| formula | symmetry | system | observed | method | remark | result |
|---|---|---|---|---|---|---|
| trigonal TiMo3Fe8 | #156 | - | - | PET-OMat-S (machine-learned potential) | - | softest optical mode frequency at q = 0 (negative if unstable) 97.95 cm^-1 |
| rhombohedral Al5P4As | #160 | - | - | PET-MAD-S 1.6 (machine-learned potential) | - | softest optical mode frequency at q = 0 (negative if unstable) 64.05 cm^-1 |
| orthorhombic KEuPd5Zn5 | #35 | - | - | PET-OMat-S (machine-learned potential) | - | softest optical mode frequency at q = 0 (negative if unstable) 47.99 cm^-1 |
| 4H-silicon carbide | #186 | +1% biaxial strain in the (11-20) plane | unstrained SiC (4H, P63mc): electronic permittivity 6.78 (along c), refractive index 2.6 (300 K, approximate, below the gap and above infrared absorption bands) | PBEsol | - | softest optical mode frequency at q = 0 (negative if unstable) 187.5 cm^-1; average ε∞ 7.259; isotropically averaged refractive index n(λ → ∞) 2.694 |
| orthorhombic SnGeO4 | #65 | +1.5% uniaxial strain along [001] | - | rigid-ion Morse (force field) | - | softest optical mode frequency at q = 0 (negative if unstable) 145.5 cm^-1 |
| alpha-cristobalite silica | - | - | - | Vashishta (force field) | - | softest optical mode frequency at q = 0 (negative if unstable) 47.68 cm^-1 |
| trigonal CdMgTe2 | #156 | - | - | PET-OMAD-S (machine-learned potential) | - | softest optical mode frequency at q = 0 (negative if unstable) 30.83 cm^-1 |
| tetragonal gold(I) bromide | #138 | - | - | r2SCAN+D4 | - | softest optical mode frequency at q = 0 (negative if unstable) 19.76 cm^-1 |
| orthorhombic HgCd2SeTe2 | #44 | - | - | Stillinger-Weber (force field) | - | softest optical mode frequency at q = 0 (negative if unstable) 54.88 cm^-1 |
| Zr2TaCo3 | Cm | - | - | PET-OMat-S (machine-learned potential) | - | softest optical mode frequency at q = 0 (negative if unstable) 42.60 cm^-1 |
| orthorhombic TaNbO4 | #65 | - | - | PET-OMat-S (machine-learned potential) | - | softest optical mode frequency at q = 0 (negative if unstable) 93.50 cm^-1 |
| cubic SnSiO4 | #216 | - | - | PBEsol | - | softest optical mode frequency at q = 0 (negative if unstable) -117.5 cm^-1 |
| orthorhombic Al5NP3As | #44 | - | - | GFN1-xTB (tight binding) | - | softest optical mode frequency at q = 0 (negative if unstable) 62.26 cm^-1 |
| AlBNAs | R3m | - | - | PET-OMAD-S (machine-learned potential) | - | softest optical mode frequency at q = 0 (negative if unstable) 150.8 cm^-1 |
| orthorhombic calcium iodide | #58 | - | CaI2 (P-3m1): refractive index 1.8 (at 410 nm) | PBEsol | - | softest optical mode frequency at q = 0 (negative if unstable) 33.30 cm^-1; average ε∞ 3.989; isotropically averaged refractive index n(λ → ∞) 1.997 |
| NaAuS2 | I41/amd | - | - | PET-MAD-S 1.6 (machine-learned potential) | - | softest optical mode frequency at q = 0 (negative if unstable) 76.07 cm^-1 |
| rhombohedral MgMnO2 | #166 | - | - | MACE-MPA-0 (machine-learned potential) | not the ground state | softest optical mode frequency at q = 0 (negative if unstable) 164.8 cm^-1 |
| trigonal Ge3STe2 | #164 | - | - | PET-OMAD-S (machine-learned potential) | - | softest optical mode frequency at q = 0 (negative if unstable) -91.74 cm^-1 |
| SrAg2ZrS4 | Cmm2 | - | - | r²SCAN | - | softest optical mode frequency at q = 0 (negative if unstable) 39.55 cm^-1 |
| cubic Laves phase SrPd2 | #227 | - | - | PBEsol | - | softest optical mode frequency at q = 0 (negative if unstable) 83.58 cm^-1 |
| IrCoSi2 | P4/mmm | - | - | PBE | - | softest optical mode frequency at q = 0 (negative if unstable) 79.23 cm^-1 |
| trigonal SnSi4C5 | #156 | +0.5% biaxial strain in the (11-20) plane | - | PBE | - | softest optical mode frequency at q = 0 (negative if unstable) 102.0 cm^-1 |
| Al5P2As2Sb | Imm2 | - | - | GFN1-xTB (tight binding) | - | softest optical mode frequency at q = 0 (negative if unstable) -27.56 cm^-1 |
| GeSi4C4Sn | P3m1 | - | - | PET-OMat-S (machine-learned potential) | - | softest optical mode frequency at q = 0 (negative if unstable) 81.58 cm^-1 |
| orthorhombic CrCoAs2 | #26 | - | - | MACE-MPA-0 (machine-learned potential) | - | softest optical mode frequency at q = 0 (negative if unstable) 115.1 cm^-1 |
| NaZnAs | P4/nmm | - | - | PET-OMAD-S (machine-learned potential) | - | softest optical mode frequency at q = 0 (negative if unstable) 74.39 cm^-1 |
| cubic Cs3HoBr6 | #225 | - | - | SevenNet-l3i5 (machine-learned potential) | - | softest optical mode frequency at q = 0 (negative if unstable) -26.11 cm^-1 |
| hexagonal NaCdP | #186 | - | - | PBE | - | softest optical mode frequency at q = 0 (negative if unstable) 22.43 cm^-1 |
| wurtzite InN | P63mc | +3% biaxial strain in the (0001) plane | - | GFN1-xTB (tight binding) | - | softest optical mode frequency at q = 0 (negative if unstable) 67.13 cm^-1 |
| tetragonal zirconium titanate | #119 | - | - | MACE-MPA-0+D3(BJ) (machine-learned potential) | - | softest optical mode frequency at q = 0 (negative if unstable) -145.7 cm^-1 |
| hexagonal CdZn2O3 | #186 | +2.4% uniaxial strain along [0001] | - | PET-OMAD-S (machine-learned potential) | - | softest optical mode frequency at q = 0 (negative if unstable) 28.42 cm^-1 |
| wurtzite SiGe | P63mc | -2.4% biaxial strain in the (0001) plane | - | PET-OMat-S (machine-learned potential) | - | softest optical mode frequency at q = 0 (negative if unstable) 70.81 cm^-1 |